DFT (r2SCAN) gives In5AlAs3P3 [P3m1] a harmonic average of the effective mass of holes over crystal directions of 0.135 m0.
rMGGAC gives HgNa2Te2 [I4/mmm] (remark: doubtful) a harmonic average of the effective mass of holes over crystal directions of 0.859 m0.